Computed values

orthorhombic ordered Mg₀.₇₅Cd₀.₂₅S₀.₂₅Se₀.₂₅Te₀.₅ (space group Pmm2, no. 25); LAK (remark: doubtful: it includes the strain energy of another functional's geometry); formation energy: -1.08 eV per atom
SeZn; r²SCAN (remark: doubtful: it includes the strain energy of another functional's geometry); formation energy: -0.85 eV per atom [observed: formation enthalpy -170.5 kJ/mol (α, 298.15 K, third-law evaluation, transpiration vapour pressure)]
WMoSe3Te (space group P2/m), sheet, 1 layer; GGA-PBE (remark: doubtful: it includes the strain energy of another functional's geometry); formation energy: -0.50 eV per atom
B1 PbSe; r²SCAN (remark: doubtful: it includes the strain energy of another functional's geometry); formation energy: -0.68 eV per atom [observed: formation enthalpy -102.9 kJ/mol (298 K)]
monoclinic GaInO₃ (space group Cm, no. 8); GGA-PBEsol; formation energy: -1.73 eV per atom
Sc2TiSiO7 (space group Cm); RPBE (remark: doubtful: it includes the strain energy of another functional's geometry); formation energy: -3.01 eV per atom
orthorhombic ordered Ti₀.₅Zr₀.₅Ge₀.₅Si₁.₅ (space group C222, no. 21); r2SCAN+D3(BJ)-ATM; formation energy: -0.50 eV per atom
rhombohedral ordered Cd₀.₆Hg₀.₄Se₀.₄Te₀.₆ (space group R3m, no. 160); PBEsol+D3 (remark: doubtful: it includes the strain energy of another functional's geometry); formation energy: -0.24 eV per atom
Hf3WAl2C2 (space group P3m1); PET-OMat-S (machine-learned potential); formation energy: -0.58 eV per atom
monoclinic ordered W₀.₇₅Mo₀.₂₅Te₂ (space group Pm, no. 6); rev-vdW-DF2; formation energy: -0.06 eV per atom
alpha-Br₃Ti; DFT-LDA (remark: doubtful: it includes the strain energy of another functional's geometry); formation energy: -1.55 eV per atom [observed: formation enthalpy -553 kJ/mol, or -1.43 eV/atom (BiI3 type)]
B20 CoGe (space group P213); r²SCAN; formation energy: -0.04 eV per atom
monoclinic As₄Ca₃GaLiSr (space group Cm, no. 8); GGA-PBE; formation energy: -1.01 eV per atom
rhombohedral ordered GaP₀.₂As₀.₈ (space group R3m, no. 160); GGA-PBEsol; formation energy: -0.33 eV per atom
cubic ordered In₀.₂₅Ga₀.₇₅Sb (space group P-43m, no. 215); MACE-MPA-0 (machine-learned potential); formation energy: -0.14 eV per atom
monoclinic NbS₄W (space group Pm, no. 6); PET-OMat-S (machine-learned potential) (remark: doubtful: it includes the strain energy of another functional's geometry); formation energy: -0.91 eV per atom